DFT results

r2SCAN+U predicts that MnGaNbO₆ in P4₂nm (evaluated at temperature T = 600 K) has a frequency below which heat is carried in 100 nm grains (50%) of 107 cm-1 and a frequency below which heat is carried in 100 nm grains (90%) of 287 cm-1.
r²SCAN predicts that Ca₃(SeO₄)(TeO₃)₂ in P2₁ (evaluated at temperature T = 300 K) has a frequency below which heat is carried in 100 nm grains (50%) of 40 cm-1 and a frequency below which heat is carried in 100 nm grains (90%) of 248 cm-1.